Relaxed structures from a DFT study of these cases:
- Al on Si's site with added H near the interface of SiO2 on the polar faces of 4H-SiC
- Al on Si's site near the interface of SiO2 on the polar faces of 4H-SiC

They can include metastable forms and reference structures, such as a clean host or a free molecule. Learned potentials proposed many of the starting structures, and made any amorphous part.

A periodic cell (AlC91H9O63Si119, charge +1, net moment 1 μB), relaxed in r2SCAN:
283
Lattice="11.0972 0 0 -0.4268 11.089 0 -0.8096 0.6209 25.9901" pbc="T T T"
C 4.059 4.626 0.499
C 4.928 1.627 0.641
C 3.169 7.616 0.621
C 7.96 1.032 0.727
C 0.971 5.291 0.719
C 6.157 6.854 0.694
C 8.275 9.017 0.695
C 10.85 0.102 0.754
C 1.884 2.373 0.754
C 10.013 3.041 0.777
C 7.032 3.88 0.77
C 9.183 6.056 0.808
C 0.182 8.279 0.796
C 5.302 9.807 0.776
C 2.316 10.551 0.75
Si 3.624 2.89 1.225
Si 2.753 5.843 1.159
Si 6.593 2.165 1.336
Si 5.736 5.12 1.281
Si 7.853 7.311 1.339
Si 4.875 8.075 1.32
Si 1.895 8.81 1.331
Si 7.033 10.313 1.255
Si 1.458 0.652 1.369
Si 0.604 3.57 1.374
Si 8.738 4.305 1.378
Si -0.225 6.574 1.424
Si 9.983 9.49 1.364
Si 4.031 11.034 1.351
Si 9.633 1.354 1.482
C 2.75 5.832 3.12
C 6.591 2.14 3.228
C 3.617 2.889 3.16
C 5.726 5.1 3.188
C 7.876 7.307 3.231
C 4.875 8.062 3.209
C 1.904 8.797 3.225
C 7.033 10.303 3.183
C 4.033 11.027 3.235
C 1.467 0.659 3.255
C 9.602 1.376 3.321
C 0.617 3.6 3.258
C 8.736 4.342 3.256
C -0.219 6.56 3.282
C 10.001 9.512 3.252
Si 6.168 0.42 3.849
Si 3.183 1.169 3.848
Si 5.307 3.375 3.833
Si 2.338 4.116 3.815
Si 7.436 5.574 3.833
Si 4.447 6.329 3.812
Si 1.5 7.063 3.84
Si 6.587 8.565 3.814
Si 0.209 1.886 3.913
Si 8.296 2.616 3.877
Si 10.444 4.833 3.887
Si 9.59 7.795 3.868
Si 3.604 9.298 3.854
Si 0.619 10.018 3.871
Si 8.727 10.741 3.886
C 5.309 3.371 5.743
C 2.339 4.117 5.735
C 7.44 5.567 5.737
C 4.453 6.33 5.726
C 1.501 7.067 5.737
C 6.593 8.551 5.724
C 6.166 0.406 5.751
C 3.182 1.163 5.758
C 0.198 1.889 5.794
C 8.292 2.61 5.758
C 10.438 4.841 5.773
C 9.6 7.797 5.762
C 3.607 9.296 5.756
C 0.62 10.021 5.773
C 8.726 10.745 5.776
Si 7.891 7.288 6.262
Si 1.48 0.662 6.4
Si 9.578 1.387 6.383
Si 6.581 2.127 6.373
Si 3.607 2.884 6.383
Si 0.634 3.621 6.382
Si 8.726 4.33 6.374
Si 5.722 5.099 6.358
Si 2.76 5.835 6.38
Si -0.2 6.569 6.377
Si 4.871 8.053 6.36
Si 1.907 8.791 6.387
Si 10.012 9.527 6.396
Si 7.019 10.28 6.384
Si 4.033 11.017 6.387
H 7.032 8.144 7.773
C 8.69 4.287 8.236
C -0.155 6.612 8.237
C 7.743 7.435 8.21
C 1.477 0.671 8.295
C 9.575 1.38 8.268
C 6.559 2.114 8.266
C 3.602 2.879 8.288
C 0.63 3.63 8.271
C 5.717 5.093 8.255
C 2.762 5.837 8.285
C 4.869 8.057 8.275
C 1.909 8.809 8.283
C 10.02 9.537 8.289
C 7.014 10.286 8.296
C 4.03 11.016 8.29
Si 10.017 3.106 8.845
Si 6.985 3.835 8.833
Al 9.153 6.107 8.807
Si 7.864 0.925 8.918
Si 4.868 1.644 8.941
Si 1.899 2.403 8.929
Si 4.017 4.597 8.923
Si 1.047 5.358 8.911
Si 6.087 6.79 8.942
Si 3.169 7.568 8.922
Si 0.211 8.299 8.905
Si 5.297 9.787 8.937
Si 2.329 10.525 8.921
Si -0.658 11.27 8.914
Si 8.333 9.115 8.96
C 10.034 3.105 10.74
C 6.974 3.848 10.709
C 7.87 0.926 10.834
C 1.899 2.413 10.839
C 4.026 4.61 10.834
C 1.042 5.351 10.832
C 9.142 6.131 10.779
C 6.151 6.831 10.815
C 3.183 7.573 10.834
C 0.19 8.304 10.804
C 8.294 9.059 10.829
C 5.303 9.787 10.841
C 2.321 10.529 10.813
C -0.671 11.279 10.809
C 4.868 1.652 10.875
Si 8.712 4.365 11.066
Si 1.469 0.68 11.425
Si 5.75 5.091 11.407
Si -0.258 6.576 11.419
Si 7.866 7.317 11.419
Si 1.891 8.807 11.437
Si 10.02 9.55 11.424
Si 9.581 1.421 11.458
Si 6.59 2.157 11.456
Si 3.591 2.903 11.514
Si 0.605 3.63 11.465
Si 2.754 5.85 11.47
Si 4.883 8.07 11.489
Si 7.007 10.289 11.464
Si 4.011 11.002 11.495
C 8.744 4.366 12.861
C 1.472 0.685 13.282
C 5.804 5.086 13.283
C -0.28 6.552 13.329
C 7.887 7.294 13.316
C 1.874 8.807 13.312
C 10.014 9.566 13.29
C 7.013 10.289 13.349
C 9.584 1.452 13.438
C 6.61 2.179 13.389
C 0.567 3.631 13.42
C 2.778 5.867 13.378
C 4.91 8.064 13.428
C 4.012 10.987 13.417
C 3.58 2.927 13.48
Si 7.597 5.484 13.791
Si 8.341 2.832 13.861
Si 10.238 4.817 13.854
Si 4.542 6.309 13.947
Si 1.427 7.088 13.928
Si 9.593 7.829 13.883
Si 0.616 10.055 13.913
Si 6.157 0.429 13.986
Si 3.158 1.153 13.985
Si 0.227 1.879 14.014
Si 5.342 3.418 13.985
Si 6.646 8.546 14
Si 8.724 10.778 13.953
Si 2.248 4.204 14.066
Si 3.548 9.226 14.06
C 8.713 4.402 15.065
H 1.265 7.162 15.374
O 9.524 7.958 15.51
O 6.048 0.444 15.597
O 2.953 1.036 15.614
O 5.525 3.633 15.61
O 4.794 6.165 15.57
O 6.978 8.585 15.627
O 0.666 10.223 15.556
O 8.729 10.534 15.584
O 0.428 1.67 15.671
O 1.978 4.49 15.676
O 3.319 8.947 15.672
H 8.651 4.399 16.159
Si 8.478 9.027 16.168
Si 1.529 0.554 16.252
Si 5.182 4.916 16.545
H 10.409 1.768 17.128
Si 2.39 5.134 17.122
O 2.442 6.75 17.112
Si 3.076 8.249 17.138
Si 6.221 0.751 17.165
O 7.451 1.787 17.311
O 3.871 4.561 17.416
O 6.274 5.287 17.667
O 8.752 8.982 17.73
O 4.885 1.459 17.76
O 4.544 8.179 17.795
O 1.222 11.513 17.848
O 6.083 10.406 17.873
O 10.01 1.525 17.973
O 2.087 9.113 18.082
O 1.492 4.576 18.342
Si 8.601 2.164 18.389
O 8.726 3.792 18.478
O 8.953 6.493 18.691
Si 5.577 9.068 18.65
Si 8.39 7.994 18.959
Si 1.473 10.33 18.963
O 6.777 8.066 19.056
Si 4.558 2.217 19.162
O 2.996 2.605 19.288
Si 5.892 5.041 19.27
O 5.495 3.486 19.419
Si 8.715 5.082 19.468
Si 1.881 3.699 19.669
H 4.842 5.937 19.744
O 0.055 10.018 19.656
O 8.14 1.483 19.783
O 4.844 9.557 19.987
O 7.246 5.228 20.136
O 0.533 2.983 20.211
O 2.499 10.674 20.188
O 4.969 1.163 20.307
O 9.044 8.586 20.296
O 9.818 4.864 20.619
Si 4.053 10.766 20.686
Si 10.083 9.701 20.828
O 2.431 4.658 20.884
Si 8.658 1.18 21.281
Si -0.515 3.603 21.297
O 9.241 10.998 21.303
O 9.514 2.486 21.734
O 1.049 6.712 21.751
O -0.236 9.042 22.087
O 7.344 0.937 22.216
Si 1.646 5.261 22.176
O 4.517 10.663 22.235
O 0.404 4.232 22.498
Si 0.189 7.646 22.757
Si 5.621 11.522 23.073
O 9.962 6.798 23.199
O 2.528 5.524 23.509
O 5.221 1.568 23.84
O 8.831 4.457 24.095
O 1.135 7.917 24.051
O 4.095 3.696 24.215
O 9.768 2.026 24.312
O 5.083 5.98 24.31
O 3.935 8.172 24.265
O 6.678 8.238 24.273
O 2.393 10.111 24.331
O 8.71 10.367 24.327
O 6.161 10.648 24.31
O -0.001 11.226 24.326
O 2.615 1.578 24.361
Si 9.591 5.874 24.464
Si 3.676 5.174 24.599
Si 4.068 2.201 24.744
Si 5.322 7.505 24.812
Si 2.441 8.554 24.759
Si 7.317 9.662 24.828
Si 1.498 11.311 24.894
Si 9.633 11.618 24.877
Si 8.799 3.116 25.036
O 7.447 2.133 25.32
O -0.094 5.654 25.28
O 8.551 6.761 25.351
H 0.993 3.006 25.649
H 6.254 4.489 25.665
H -0.646 8.852 25.69
H 4.459 10.439 25.673

A periodic cell (AlC91H9O63Si119, charge +1, net moment 1 μB), relaxed in r2SCAN:
283
Lattice="11.0972 0 0 -0.4268 11.089 0 -0.8096 0.6209 25.9901" pbc="T T T"
C 4.06 4.632 0.498
C 4.929 1.633 0.64
C 3.168 7.623 0.618
C 7.958 1.039 0.729
C 0.97 5.298 0.72
C 6.156 6.861 0.693
C 8.274 9.024 0.696
C 2.315 10.559 0.747
C 10.848 0.108 0.756
C 1.884 2.379 0.753
C 10.011 3.048 0.78
C 7.031 3.887 0.772
C 9.181 6.064 0.81
C 0.18 8.286 0.795
C 5.301 9.814 0.775
Si 3.624 2.896 1.224
Si 2.754 5.849 1.155
Si 6.592 2.172 1.337
Si 5.737 5.127 1.284
Si 7.851 7.318 1.343
Si 4.874 8.082 1.32
Si 1.894 8.818 1.326
Si 7.031 10.319 1.258
Si 4.03 11.041 1.35
Si 1.456 0.658 1.368
Si 0.603 3.575 1.373
Si 8.735 4.314 1.382
Si -0.227 6.582 1.425
Si 9.98 9.496 1.366
Si 9.631 1.361 1.485
C 2.754 5.837 3.114
C 6.59 2.148 3.229
C 3.618 2.895 3.159
C 5.729 5.108 3.191
C 7.872 7.316 3.231
C 4.874 8.069 3.208
C 1.903 8.806 3.218
C 7.031 10.311 3.184
C 4.031 11.034 3.234
C 1.465 0.665 3.254
C 9.6 1.383 3.325
C 0.617 3.605 3.258
C 8.733 4.352 3.26
C -0.221 6.568 3.285
C 9.996 9.518 3.253
Si 3.181 1.175 3.847
Si 5.308 3.384 3.834
Si 2.339 4.122 3.81
Si 7.437 5.591 3.85
Si 4.451 6.338 3.812
Si 1.507 7.071 3.822
Si 6.586 8.572 3.823
Si 6.166 0.427 3.85
Si 0.207 1.891 3.912
Si 8.294 2.625 3.88
Si 10.442 4.836 3.881
Si 9.577 7.802 3.876
Si 3.603 9.305 3.852
Si 0.615 10.023 3.868
Si 8.722 10.747 3.89
C 5.31 3.379 5.744
C 2.342 4.122 5.733
C 4.46 6.34 5.725
C 1.52 7.075 5.717
C 6.581 8.57 5.723
C 6.161 0.416 5.75
C 3.178 1.169 5.757
C 0.196 1.894 5.795
C 8.293 2.622 5.764
C 10.444 4.846 5.772
C 7.443 5.594 5.751
C 9.585 7.801 5.77
C 3.6 9.303 5.754
C 0.615 10.024 5.771
C 8.719 10.75 5.779
Si -0.179 6.588 6.29
Si 1.477 0.663 6.397
Si 9.575 1.39 6.384
Si 6.579 2.133 6.373
Si 3.611 2.887 6.381
Si 0.642 3.622 6.378
Si 8.719 4.349 6.375
Si 5.733 5.107 6.359
Si 2.776 5.837 6.37
Si 7.851 7.333 6.361
Si 4.878 8.069 6.363
Si 1.903 8.796 6.378
Si 10.004 9.527 6.394
Si 7.005 10.278 6.39
Si 4.029 11.023 6.383
H 10.358 5.637 8.14
C -0.098 6.538 8.195
C 7.761 7.421 8.218
C 1.469 0.657 8.294
C 9.577 1.373 8.27
C 6.559 2.116 8.267
C 3.608 2.878 8.289
C 0.645 3.622 8.275
C 8.713 4.283 8.25
C 5.738 5.109 8.255
C 2.805 5.831 8.279
C 4.851 8.075 8.266
C 1.87 8.768 8.281
C 9.991 9.513 8.287
C 6.993 10.301 8.289
C 4.012 11.01 8.287
Si 6.988 3.835 8.835
Si 7.861 0.919 8.916
Si 4.865 1.637 8.939
Si 1.909 2.384 8.929
Si 10.027 3.089 8.857
Si 4.056 4.594 8.922
Si 1.154 5.313 8.933
Al 8.945 6.126 8.925
Si 6.125 6.855 8.887
Si 3.177 7.564 8.922
Si 0.164 8.291 8.922
Si 8.259 9.065 8.906
Si 5.293 9.788 8.923
Si 2.313 10.506 8.917
Si -0.67 11.248 8.912
C 10.041 3.092 10.749
C 6.98 3.843 10.714
C 7.87 0.919 10.835
C 1.904 2.4 10.839
C 4.035 4.603 10.835
C 1.057 5.339 10.837
C 9.15 6.112 10.834
C 6.156 6.833 10.798
C 3.185 7.564 10.833
C 0.18 8.283 10.805
C 8.283 9.048 10.811
C 5.3 9.783 10.834
C 2.316 10.515 10.81
C -0.672 11.264 10.808
C 4.868 1.643 10.874
Si 8.717 4.339 11.092
Si 1.467 0.666 11.423
Si 5.758 5.097 11.398
Si -0.249 6.558 11.437
Si 7.858 7.319 11.432
Si 1.89 8.794 11.435
Si 10.001 9.537 11.414
Si 9.581 1.405 11.459
Si 6.59 2.148 11.455
Si 3.597 2.895 11.514
Si 0.612 3.614 11.472
Si 2.77 5.844 11.478
Si 4.891 8.064 11.48
Si 7.006 10.278 11.455
Si 4.01 10.992 11.49
C 8.746 4.353 12.885
C 1.472 0.675 13.279
C 5.807 5.082 13.279
C -0.273 6.54 13.342
C 7.886 7.289 13.328
C 1.872 8.797 13.309
C 10.012 9.553 13.284
C 7.012 10.282 13.346
C 9.586 1.44 13.439
C 6.61 2.17 13.389
C 0.572 3.621 13.424
C 2.784 5.859 13.382
C 4.912 8.059 13.426
C 4.011 10.978 13.413
C 3.583 2.919 13.48
Si 7.595 5.481 13.798
Si 8.34 2.811 13.869
Si 10.245 4.806 13.869
Si 4.548 6.305 13.947
Si 1.433 7.08 13.935
Si 9.594 7.82 13.887
Si 0.614 10.045 13.909
Si 6.156 0.419 13.984
Si 3.159 1.144 13.983
Si 0.229 1.868 14.014
Si 5.345 3.413 13.982
Si 6.644 8.542 14.004
Si 8.723 10.766 13.951
Si 2.254 4.195 14.069
Si 3.548 9.218 14.056
C 8.719 4.393 15.072
H 1.276 7.159 15.38
O 9.526 7.953 15.514
O 6.047 0.437 15.595
O 2.954 1.025 15.611
O 5.53 3.629 15.607
O 4.799 6.161 15.57
O 6.978 8.583 15.632
O 0.664 10.214 15.552
O 8.732 10.527 15.582
O 0.429 1.661 15.67
O 1.979 4.485 15.678
O 3.318 8.94 15.668
Si 1.53 0.544 16.249
H 8.64 4.378 16.166
Si 8.479 9.023 16.17
Si 5.186 4.911 16.545
H 10.413 1.763 17.129
Si 2.394 5.128 17.123
O 2.448 6.744 17.115
Si 3.079 8.244 17.137
Si 6.222 0.748 17.162
O 7.454 1.783 17.305
O 3.875 4.553 17.413
O 6.277 5.282 17.667
O 8.755 8.98 17.732
O 4.887 1.457 17.758
O 4.547 8.179 17.791
O 1.223 11.505 17.846
O 6.086 10.404 17.874
O 10.011 1.521 17.974
O 2.088 9.106 18.081
O 1.494 4.571 18.343
Si 8.602 2.161 18.386
O 8.727 3.789 18.472
Si 5.58 9.066 18.649
O 8.955 6.49 18.688
Si 8.392 7.99 18.959
Si 1.474 10.324 18.962
O 6.779 8.062 19.055
Si 4.56 2.213 19.161
O 2.998 2.601 19.289
Si 5.894 5.036 19.27
O 5.497 3.481 19.419
Si 8.717 5.078 19.466
Si 1.883 3.695 19.671
H 4.845 5.933 19.742
O 0.055 10.013 19.654
O 8.139 1.484 19.781
O 4.845 9.553 19.986
O 7.249 5.223 20.135
O 0.536 2.978 20.212
O 2.5 10.668 20.186
O 4.97 1.158 20.304
O 9.047 8.579 20.297
O 9.821 4.859 20.615
Si 4.054 10.761 20.686
Si 10.084 9.698 20.827
O 2.432 4.657 20.884
Si 8.657 1.178 21.279
Si -0.513 3.599 21.297
O 9.238 10.995 21.297
O 9.515 2.482 21.733
O 1.048 6.711 21.751
O -0.234 9.043 22.087
O 7.343 0.935 22.212
Si 1.646 5.26 22.177
O 4.519 10.66 22.234
O 0.404 4.23 22.498
Si 0.19 7.647 22.757
Si 5.62 11.522 23.072
O 9.961 6.802 23.199
O 2.528 5.523 23.51
O 5.217 1.57 23.833
O 1.137 7.919 24.049
O 8.828 4.463 24.096
O 4.103 3.701 24.215
O 9.765 2.033 24.314
O 5.082 5.988 24.308
O 3.936 8.181 24.263
O 6.678 8.245 24.273
O 2.389 10.117 24.328
O 8.709 10.374 24.328
O 6.161 10.654 24.311
O -0.003 11.236 24.325
O 2.615 1.587 24.36
Si 9.588 5.879 24.465
Si 3.678 5.178 24.599
Si 4.069 2.206 24.743
Si 5.321 7.512 24.812
Si 2.441 8.561 24.757
Si 7.316 9.668 24.83
Si 1.497 11.319 24.892
Si 9.631 11.625 24.878
Si 8.796 3.123 25.038
O 7.443 2.141 25.322
O -0.096 5.661 25.281
O 8.549 6.766 25.352
H 0.992 3.012 25.648
H 6.254 4.496 25.667
H -0.653 8.858 25.69
H 4.458 10.446 25.672

A periodic cell (AlC91H9O63Si119, charge +1, net moment 1 μB), relaxed in r2SCAN:
283
Lattice="11.0972 0 0 -0.4268 11.089 0 -0.8096 0.6209 25.9901" pbc="T T T"
C 4.056 4.633 0.499
C 4.926 1.634 0.641
C 3.164 7.622 0.618
C 7.956 1.04 0.726
C 0.966 5.298 0.721
C 6.153 6.861 0.693
C 8.271 9.024 0.694
C 2.312 10.558 0.749
C 10.846 0.108 0.756
C 1.881 2.38 0.755
C 10.008 3.048 0.78
C 7.028 3.888 0.772
C 9.179 6.064 0.809
C 0.177 8.285 0.795
C 5.297 9.814 0.772
Si 3.621 2.897 1.225
Si 2.749 5.85 1.158
Si 6.589 2.173 1.337
Si 5.733 5.128 1.283
Si 7.848 7.318 1.341
Si 4.869 8.082 1.316
Si 1.89 8.816 1.329
Si 7.028 10.321 1.252
Si 4.027 11.042 1.35
Si 1.454 0.658 1.369
Si 0.6 3.576 1.375
Si 8.734 4.314 1.382
Si -0.23 6.582 1.427
Si 9.978 9.496 1.365
Si 9.629 1.361 1.484
C 2.746 5.839 3.119
C 6.588 2.149 3.23
C 3.614 2.896 3.16
C 5.723 5.108 3.19
C 7.869 7.317 3.23
C 4.867 8.069 3.203
C 1.898 8.804 3.222
C 7.028 10.314 3.177
C 4.029 11.035 3.234
C 1.463 0.665 3.255
C 9.598 1.384 3.324
C 0.613 3.606 3.26
C 8.732 4.352 3.26
C -0.225 6.568 3.285
C 9.994 9.517 3.253
Si 6.165 0.428 3.849
Si 3.179 1.176 3.848
Si 5.304 3.384 3.835
Si 2.335 4.123 3.814
Si 7.433 5.587 3.843
Si 4.443 6.338 3.811
Si 1.496 7.071 3.838
Si 6.577 8.577 3.805
Si 3.598 9.306 3.85
Si 0.205 1.892 3.913
Si 8.293 2.626 3.88
Si 10.441 4.841 3.888
Si 9.58 7.801 3.875
Si 0.613 10.023 3.87
Si 8.721 10.747 3.886
C 5.309 3.378 5.745
C 2.338 4.122 5.736
C 7.437 5.593 5.747
C 4.451 6.341 5.725
C 1.496 7.074 5.735
C 6.563 8.58 5.704
C 6.164 0.416 5.752
C 3.178 1.17 5.757
C 0.195 1.893 5.795
C 8.291 2.622 5.764
C 10.44 4.847 5.776
C 9.577 7.802 5.77
C 3.597 9.306 5.75
C 0.613 10.026 5.772
C 8.718 10.748 5.776
Si 7.831 7.354 6.281
Si 1.476 0.664 6.399
Si 9.575 1.388 6.381
Si 6.581 2.134 6.373
Si 3.607 2.888 6.383
Si 0.635 3.624 6.383
Si 8.728 4.346 6.375
Si 5.722 5.107 6.356
Si 2.76 5.842 6.377
Si -0.207 6.577 6.37
Si 4.864 8.069 6.355
Si 1.902 8.798 6.383
Si 10.005 9.525 6.393
Si 7.008 10.276 6.383
Si 4.03 11.025 6.383
H 7.879 6.257 8.145
C 8.716 4.28 8.249
C -0.088 6.611 8.229
C 7.734 7.352 8.182
C 1.475 0.662 8.296
C 9.579 1.362 8.266
C 6.572 2.107 8.269
C 3.609 2.878 8.289
C 0.639 3.622 8.275
C 5.729 5.106 8.257
C 2.784 5.834 8.283
C 4.837 8.08 8.261
C 1.909 8.815 8.282
C 10.008 9.508 8.287
C 7.015 10.242 8.286
C 4.033 11.021 8.287
Si 10.029 3.079 8.849
Si 6.997 3.833 8.841
Si 7.872 0.894 8.914
Si 4.874 1.643 8.939
Si 1.906 2.393 8.929
Si 4.035 4.595 8.921
Si 1.089 5.345 8.912
Al 9.357 6.02 8.926
Si 6.054 6.852 8.905
Si 3.163 7.571 8.92
Si 0.223 8.3 8.906
Si 8.31 9.028 8.923
Si 5.295 9.783 8.925
Si 2.334 10.525 8.919
Si -0.663 11.245 8.911
C 10.041 3.089 10.745
C 6.982 3.84 10.716
C 7.875 0.909 10.831
C 1.905 2.403 10.84
C 4.033 4.603 10.834
C 1.053 5.34 10.837
C 9.162 6.108 10.834
C 6.153 6.832 10.796
C 3.187 7.566 10.833
C 0.197 8.291 10.807
C 8.295 9.032 10.809
C 5.304 9.78 10.834
C 2.326 10.521 10.812
C -0.667 11.262 10.807
C 4.873 1.645 10.874
Si 8.717 4.337 11.092
Si 1.473 0.669 11.423
Si 5.756 5.091 11.398
Si -0.235 6.566 11.449
Si 7.867 7.304 11.419
Si 1.897 8.8 11.438
Si 10.018 9.533 11.415
Si 9.586 1.402 11.457
Si 6.595 2.143 11.453
Si 3.598 2.896 11.513
Si 0.613 3.618 11.47
Si 2.765 5.843 11.472
Si 4.889 8.064 11.485
Si 7.013 10.27 11.452
Si 4.016 10.994 11.492
C 8.751 4.352 12.884
C 1.476 0.674 13.28
C 5.81 5.08 13.277
C 7.891 7.284 13.318
C 1.88 8.799 13.314
C 10.016 9.552 13.285
C 7.019 10.276 13.341
C 9.59 1.438 13.438
C 6.616 2.168 13.388
C 0.574 3.62 13.424
C 2.786 5.859 13.38
C -0.267 6.542 13.352
C 4.915 8.057 13.426
C 4.017 10.978 13.414
C 3.586 2.918 13.479
Si 7.6 5.477 13.797
Si 8.345 2.809 13.868
Si 10.249 4.806 13.87
Si 4.55 6.302 13.946
Si 1.44 7.082 13.939
Si 9.597 7.819 13.887
Si 0.619 10.045 13.91
Si 8.727 10.764 13.949
Si 6.162 0.417 13.983
Si 3.163 1.144 13.983
Si 0.233 1.867 14.014
Si 5.348 3.41 13.981
Si 6.649 8.537 13.999
Si 2.256 4.195 14.068
Si 3.553 9.219 14.06
C 8.721 4.391 15.073
H 1.288 7.162 15.385
O 9.525 7.951 15.514
O 6.056 0.433 15.594
O 2.957 1.024 15.612
O 5.535 3.627 15.605
O 4.801 6.159 15.568
O 6.979 8.579 15.627
O 0.667 10.214 15.554
O 8.732 10.526 15.58
O 0.432 1.661 15.671
O 1.981 4.486 15.677
O 3.325 8.941 15.672
Si 1.533 0.544 16.25
H 8.643 4.373 16.167
Si 8.479 9.022 16.169
Si 5.189 4.909 16.543
H 10.417 1.763 17.131
Si 2.397 5.127 17.123
O 2.453 6.743 17.118
Si 3.083 8.243 17.14
Si 6.227 0.746 17.162
O 7.458 1.782 17.304
O 3.878 4.55 17.411
O 6.279 5.281 17.665
O 8.754 8.979 17.731
O 4.891 1.456 17.755
O 4.55 8.177 17.795
O 1.226 11.506 17.846
O 6.088 10.403 17.875
O 10.014 1.521 17.976
O 2.091 9.106 18.082
O 1.498 4.569 18.343
Si 8.604 2.161 18.386
O 8.729 3.789 18.47
O 8.957 6.489 18.687
Si 5.583 9.065 18.652
Si 8.394 7.989 18.959
Si 1.476 10.324 18.962
O 6.782 8.061 19.058
Si 4.563 2.212 19.159
O 3.002 2.601 19.289
Si 5.897 5.035 19.268
O 5.502 3.479 19.416
Si 8.72 5.078 19.464
Si 1.887 3.694 19.672
H 4.846 5.93 19.74
O 0.057 10.015 19.655
O 8.14 1.484 19.78
O 4.848 9.552 19.989
O 7.251 5.223 20.133
O 0.539 2.976 20.212
O 2.502 10.668 20.186
O 4.974 1.157 20.301
O 9.05 8.579 20.295
O 9.823 4.858 20.613
Si 4.057 10.762 20.686
Si 10.085 9.699 20.827
O 2.433 4.657 20.885
Si 8.657 1.178 21.279
Si -0.511 3.598 21.296
O 9.237 10.995 21.296
O 9.517 2.482 21.732
O 1.046 6.71 21.75
O -0.234 9.043 22.087
O 7.343 0.937 22.213
Si 1.645 5.26 22.176
O 4.518 10.663 22.235
O 0.404 4.229 22.497
Si 0.188 7.646 22.756
Si 5.62 11.525 23.073
O 9.959 6.801 23.198
O 2.526 5.525 23.509
O 5.216 1.572 23.834
O 1.134 7.917 24.049
O 8.827 4.463 24.096
O 4.097 3.702 24.216
O 9.762 2.033 24.314
O 5.08 5.987 24.309
O 3.932 8.18 24.263
O 6.675 8.245 24.272
O 2.386 10.116 24.328
O 8.707 10.373 24.327
O 6.16 10.657 24.312
O -0.005 11.236 24.326
O 2.614 1.585 24.361
Si 9.586 5.88 24.465
Si 3.674 5.179 24.601
Si 4.067 2.207 24.744
Si 5.318 7.512 24.811
Si 2.437 8.56 24.757
Si 7.315 9.668 24.829
Si 1.495 11.318 24.894
Si 9.629 11.625 24.879
Si 8.794 3.124 25.038
O 7.44 2.144 25.32
O -0.099 5.662 25.282
O 8.546 6.767 25.352
H 0.989 3.013 25.649
H 6.252 4.497 25.667
H -0.654 8.857 25.69
H 4.453 10.447 25.67
